Q: What does r²SCAN give for trigonal SnO₂(0001) surface (P3₂21) (14.6 Å film)?
A: The specific surface energy is 0.7 J/m^2.

Q: What does r²SCAN give for the (100) surface of Pt3Ni4 (C2/m) (10.7 Å film) (remark: doubtful: it includes the strain energy of another functional's geometry)?
A: The specific surface energy is 2.1 J/m^2.

Task: estimate the GGA-PBEsol result for corundum-type In₂S₃(0001) surface (5.9 Å film).
Answer: specific surface energy 0.3 J/m^2

Task: estimate the DFT-LDA result for the (100) surface of RuCoNiCu (I-4m2) (3.6 Å film) (remark: doubtful: it includes the strain energy of another functional's geometry).
Answer: specific surface energy 2.6 J/m^2

Task: estimate the r²SCAN+D3(BJ) result for trigonal Cd₂Mg₂Se₃Te(11-20) surface (P3m1) (4.4 Å film) (remark: doubtful: it includes the strain energy of another functional's geometry).
Answer: specific surface energy 0.4 J/m^2

Q: What does GGA-PBEsol give for the (11-20) surface of Pb2TeS (R-3m) (6.5 Å film)?
A: The specific surface energy is 0.6 J/m^2.

Q: What does GGA-PBE give for trigonal InGa₂As₂Bi(11-20) surface (P3m1) (6.4 Å film)?
A: The specific surface energy is 0.3 J/m^2.

Q: What does GGA-PBE give for tetragonal InKS₂(1 1 0) surface (I-42d) (5.1 Å film) (remark: doubtful: it includes the strain energy of another functional's geometry)?
A: The specific surface energy is 0.2 J/m^2.

Q: What does LAK give for the (001) surface of LiNbO3 (C2/c) (19.6 Å film) (remark: doubtful: it includes the strain energy of another functional's geometry)?
A: The specific surface energy is 2.3 J/m^2.

Q: What does DFT-LDA give for orthorhombic ordered Zr₀.₅Ti₀.₅Si(1 0 0) surface (Pmn2₁) (3.7 Å film) (remark: doubtful: it includes the strain energy of another functional's geometry)?
A: The specific surface energy is 2.2 J/m^2.

Task: estimate the PET-OMAD-S (machine-learned potential) result for tetragonal TiSnO₄(1 1 0) surface (I4₁md) (4.7 Å film).
Answer: specific surface energy 1.0 J/m^2

Task: estimate the SevenNet-0 (machine-learned potential) result for the (010) surface of BaCoMnGe2 (Fdd2) (5.3 Å film).
Answer: specific surface energy 0.8 J/m^2

Task: estimate the MACE-MPA-0 (machine-learned potential) result for the (10-10) surface of ZrN (P63/mmc) (8.2 Å film).
Answer: specific surface energy 2.1 J/m^2

Q: What does PET-OMat-S (machine-learned potential) give for tetragonal ZrHf₂CN₂(1 1 0) surface (I4mm) (6.8 Å film)?
A: The specific surface energy is 1.3 J/m^2.

Q: What does GGA-PBE give for orthorhombic Ga₂Ag₂ZrSr(1 0 0) surface (Imm2) (4.3 Å film)?
A: The specific surface energy is 0.8 J/m^2.

Task: estimate the r²SCAN result for the (001) surface of α-cristobalite GeO2 (P41212) (7.2 Å film).
Answer: specific surface energy 1.7 J/m^2

Task: estimate the SevenNet-0 (machine-learned potential) result for rhombohedral NaNCO(11-20) surface (R3m) (3.5 Å film).
Answer: specific surface energy 0.2 J/m^2

Task: estimate the PW91 result for the (110) surface of CrSi2 (I4/mmm) (13.1 Å film) (remark: doubtful: it includes the strain energy of another functional's geometry).
Answer: specific surface energy 2.1 J/m^2

Task: estimate the GGA-PBEsol result for TiAl3-type Ga₃Ta(1 0 0) surface (5.7 Å film).
Answer: specific surface energy 1.8 J/m^2

Task: estimate the r²SCAN result for tetragonal Ga₂Zr₃(1 0 0) surface (P4/mbm) (14.5 Å film) (remark: doubtful: it includes the strain energy of another functional's geometry).
Answer: specific surface energy 2.1 J/m^2

Q: What does SCC-DFTB (tight binding) give for the (0001) surface of hcp Ag (P63/mmc) (9.5 Å film)?
A: The specific surface energy is 1.1 J/m^2.
As measured, Ag (Fm-3m) has a mean surface energy of 1.14 J/m² (crystal-vapour).

Q: What does PET-MAD-S 1.6 (machine-learned potential) give for orthorhombic CoTiSi(0 1 0) surface (Pnma) (5.5 Å film)?
A: The specific surface energy is 2.7 J/m^2.

Task: estimate the r²SCAN result for tetragonal CoSc₂(1 0 1) surface (I4/mcm) (6.3 Å film) (remark: doubtful: it includes the strain energy of another functional's geometry).
Answer: specific surface energy 1.4 J/m^2

Task: estimate the SevenNet-0 (machine-learned potential) result for L11 CuNi(10-10) surface (5.8 Å film).
Answer: specific surface energy 1.6 J/m^2

Q: What does GGA-PBE give for tetragonal InYN₂(0 0 1) surface (I4₁/amd) (11.6 Å film) (remark: doubtful: it includes the strain energy of another functional's geometry)?
A: The specific surface energy is 0.9 J/m^2.

Task: estimate the GGA-PBEsol result for the (010) surface of Y2Sc3N5 (Immm) (9.3 Å film).
Answer: specific surface energy 1.2 J/m^2

Task: estimate the PET-OMat-S (machine-learned potential) result for the (010) surface of Sn2Ge2SeTe3 (Cm) (10.8 Å film).
Answer: specific surface energy 0.3 J/m^2

Task: estimate the DFT-LDA result for rutile VO₂(1 0 0) surface (11.3 Å film) (remark: doubtful: it includes the strain energy of another functional's geometry).
Answer: specific surface energy 1.1 J/m^2

Q: What does DFT-LDA give for orthorhombic ZnMg₂O₃(0 1 0) surface (Immm) (8.5 Å film) (remark: doubtful: it includes the strain energy of another functional's geometry)?
A: The specific surface energy is 1.2 J/m^2.

Task: estimate the GGA-PBE result for trigonal ZnCdSSe(11-20) surface (P3m1) (4.0 Å film) (remark: doubtful: it includes the strain energy of another functional's geometry).
Answer: specific surface energy 0.2 J/m^2

Task: estimate the GGA-PBEsol result for monoclinic MgBe₂Pb₂S₅(1 0 0) surface (C2/m) (12.9 Å film) (remark: doubtful: it includes the strain energy of another functional's geometry).
Answer: specific surface energy 0.2 J/m^2

Task: estimate the GGA-PBEsol result for orthorhombic AlGaInAs₃(0 1 0) surface (Imm2) (8.3 Å film) (remark: doubtful: it includes the strain energy of another functional's geometry).
Answer: specific surface energy 0.7 J/m^2